formula, system, functional, kinetic energy distribution (KED) fraction for the Li atom in the defect, "modal KE fraction (N neighbour, 2.03 Å from defect Li)", fractional contribution to the mode kinetic energy from a Ga atom in the neighbourhood of the defect, fractional contribution to the mode's kinetic energy from the larger contributor of 2 nitrogen atoms 2.01 Å from the defect's lithium, fractional contribution to the mode's kinetic energy from the smaller contributor of 2 nitrogen atoms 2.01 Å from the defect's lithium, tilt of the defect Li atom's oscillation direction away from the c-axis [degrees]
GaN, "Mn_Ga-Li_Ga pair, charge -2, Cs symmetry, local vibrational mode: the 7th highest of 8, in a phonon gap", DFT (r2SCAN), 0.35, 0.19, 0.07, 0.06, 0.06, 14